DFT results

When tetragonal Zr$_{2}$TiAu [#123] is calculated with HSE, the calculated E$_{gap}$ is 0.0 eV.

We ran LAK on tetragonal CuHg$_{2}$GaTe$_{4}$ [#121] (remark: doubtful: the gap is so narrow that the bands may be crossed or inverted) and found that its calculated E$_{gap}$ is 0.1 eV.

When a Mn$_{\mathrm{Pd}}$ center in tetragonal PtPdNi$_{6}$ [#123] (sublattice concentration 1/4) is calculated with optPBE-vdW, the density of electronic states g(E) within roughly 0.4 eV on either side of the Fermi level is 1.498 states/eV per atom, the spin polarization around the Fermi energy is -47.27 %, the cell spin magnetic moment is 20.77 μB and the maximum spin magnetic moment on a single atom is 3.317 μB.

When orthorhombic ScGa$_{2}$AlN$_{4}$ [#38] is calculated with HSE, the calculated max. energy gap near E$_{F}$ is 3.686 eV and the calculated E$_{LUMO}$ − E$_{HOMO}$ is 3.686 eV.

When tetragonal Ti$_{5}$PtZn$_{2}$(100) [#139] (5.7 Å thick film) is calculated with r²SCAN, the density of electronic states g(E) within roughly 0.2 eV on either side of the Fermi level is 1.459 states/eV per atom.

When tetragonal HfPd$_{2}$Cu(100) [#139] (5.9 Å thick film) is calculated with r²SCAN, the surface energy γ is 2.2 J/m^2.

When Zn substituting for Pt in La4Pt [I4/m] (1 in 5) is calculated with PET-OMat-S (machine-learned potential), the substitutional energy is 1.5 eV.

We ran r²SCAN on monoclinic Pb$_{3}$SnTe$_{3}$S [#8] and found that its mass per unit volume is 7.332 g/cm^3, its nearest-neighbor distance averaged over all atoms is 3.002 angstrom, its unit-cell edge length a is 29.51 angstrom, its b-axis lattice constant is 4.496 angstrom, its length of lattice vector c is 7.914 angstrom and its interaxial angle β in the conventional cell is 94.73 degrees.

When trigonal Mg$_{3}$RhPt$_{2}$(10-10) [#164] (11.4 Å thick film) is calculated with optB88-vdW, the work function is 4.3 eV.

We ran LDA on cubic CoFe(110) [#221] (9.9 Å thick film) and found that its surface energy γ is 2.8 J/m^2.

When the (10-10) surface of Ti3Al [P63/mmc] (19.7 Å film) is calculated with GGA-PBEsol, the work function is 3.4 eV.

When a neutral Va$_{\mathrm{Pt}}$ center (site 1 of 3) in orthorhombic La$_{4}$Pt$_{3}$Zn [#25] (supercell size: 32 atoms) is calculated with r²SCAN, the density of electronic states g(E) within roughly 0.4 eV on either side of the Fermi level is 0.804 states/eV per atom.

We ran r²SCAN on a Mn$_{\mathrm{Cu}}$ center (site 2 of 2) in orthorhombic BaCu$_{3}$O$_{4}$ [#65] (sublattice concentration 1/12) (remark: doubtful: the moment doesn't fit the electron count, so bands are partly filled on this k-mesh) and found that its cell spin magnetic moment is 7.772 μB and its maximum spin magnetic moment on a single atom is 3.323 μB.

We ran HSE on MgGeP2 [I-42d] and found that its unit-cell edge length a is 5.762 angstrom and its length of lattice vector c is 10.62 angstrom.

We ran GGA-PBEsol on a neutral Va$_{\mathrm{Zn}}$ center in tetragonal Hf$_{5}$Zn [#123] (supercell size: 24 atoms) and found that its density of electronic states g(E) within roughly 0.4 eV on either side of the Fermi level is 1.135 states/eV per atom.

We ran r²SCAN on a Ga$_{\mathrm{Ge}}$ center (site 1 of 2) in tetragonal Ge$_{3}$Si$_{5}$ [#121] (sublattice concentration 1/12) and found that its substitutional energy is 0.5 eV.

When a neutral Zr$_{\mathrm{Hf}}$ center in tetragonal HfZrInAl [#99] (32-atom supercell, referenced to the pure elements) is calculated with HSE (remark: doubtful: it includes the strain energy of another functional's geometry), the energy of formation is -0.3 eV.

When WMoGe2Si2 [P4/mmm] is calculated with PET-OMAD-S (machine-learned potential) (remark: without LO-TO splitting), the ω$_{max}$(Γ) is 406 cm⁻¹.

When a free-standing 2D crystal of HfZrNbS$_{6}$ is calculated with SG4, the work function is 5.3 eV.

We ran DD-PBE0 on Se substituting for I in CaMn2I6 [P-31m] (1 in 18) and found that its calculated max. energy gap near E$_{F}$ is 2.333 eV, its cell spin magnetic moment is 29 μB and its maximum spin magnetic moment on a single atom is 4.526 μB.

We ran r²SCAN on hexagonal Mg$_{2}$IrAl$_{3}$(10-10) [#194] (13.6 Å thick film) and found that its calculated E$_{gap}$ is 0.0 eV.

When WMo2Co2 [I4mm] is calculated with GGA-PBEsol, the ΔH$_{f}$ is 0.1 eV atom⁻¹.

When a neutral Va$_{\mathrm{Hf}}$ center (site 2 of 2) in tetragonal Hf$_{4}$ZrC$_{5}$ [#139] (supercell size: 50 atoms) is calculated with HSE, the density of electronic states g(E) within roughly 0.4 eV on either side of the Fermi level is 0.169 states/eV per atom.

We ran HSE06+D3 on a sheet of Bi4Sb2Se4Te5 [Cm] (2 layers) and found that its cleaving energy is 0.2 J/m^2.

When hexagonal HfAgZn(11-20) [#187] (11.3 Å thick film) is calculated with HSEsol+SOC (remark: doubtful: it includes the strain energy of another functional's geometry), the surface energy γ is 1.8 J/m^2.

When YAg2GaAl [P4/nmm] is calculated with GGA-PBEsol (remark: without LO-TO splitting), the ω$_{max}$(Γ) is 292 cm⁻¹.

We ran r²SCAN on a neutral Va$_{\mathrm{V}}$ center in rhombohedral V$_{2}$CS [#166] (supercell size: 28 atoms) and found that its density of electronic states g(E) within roughly 0.4 eV on either side of the Fermi level is 0.572 states/eV per atom.

We ran BLYP on triclinic MoWIn$_{2}$O$_{8}$ [#2] (remark: doubtful: it includes the strain energy of another functional's geometry) and found that its ΔH$_{f}$ is -1.9 eV atom⁻¹.

When rhombohedral In$_{3}$GaP$_{2}$Sb$_{2}$(11-20) [#160] (4.3 Å thick film) is calculated with HSE, the calculated E$_{gap}$ is 2.0 eV.

When a Mn$_{\mathrm{Ni}}$ center in tetragonal Sc$_{3}$Ni$_{2}$Ga [#123] (sublattice concentration 1/8) is calculated with LDA (remark: doubtful: it includes the strain energy of another functional's geometry), the substitutional energy is 1.2 eV.

We ran rev-vdW-DF2 on a neutral Au interstitial in RbK3Au2P2 [Pm] (32-atom cell, from the pure elements) (remark: doubtful: it includes the strain energy of another functional's geometry) and found that its energy of formation is 1.5 eV.

When tetragonal W$_{2}$Co [#140] is calculated with SevenNet-l3i5 (machine-learned potential), the atomic volume is 14 Å3/atom.